Simulation summary

hafnium niobium oxide HfNb3O6 (R-3, No. 148) by HSE → unit-cell edge length a 8.136 angstrom, cell length c 14.51 angstrom, crystal density 6.629 g/cm3, mean nearest-neighbour (NN) spacing 2.044 angstrom
magnesite (MgCO3) (R-3c, No. 167), under an applied pressure of 15 GPa by r2SCAN+D4 → calculated minimum vertical band gap 6.259 eV